Computed values

formula  space group  theory  result
GaMo3S8V  #160  DFT-r2SCAN  mn* parallel to the (001) plane 3.7 m_e; electron effective mass me* along the c direction 16 m_e
CIrMgNi2  #123  DFT-r2SCAN  atomic volume 12 A^3/atom